{"formula": "InS", "case": "sheet, two layers, parallel, S over S", "xc": "revPBE+D3(BJ)", "electron affinity [eV]": 4.53}